Calculated properties

Compound; System; Theory; Remark; Electric quadrupole coupling constant C_Q of the O-17 nucleus [MHz]
amorphous InGaZnO4 (a-InGaZnO4); "O atom (bonded to 2 In and 2 Ga; 3.01 Å from the defect) at interstitial H (charge -1; as H on metal; nearest metals In at 1.7 Å, Ga at 2.4 Å, In at 2.6 Å, In at 3.1 Å and In at 3.2 Å)"; LAK on r2SCAN geometries; "such values missed their lab check; a learned potential made the glass; usually not the lowest form at this charge"; 1.96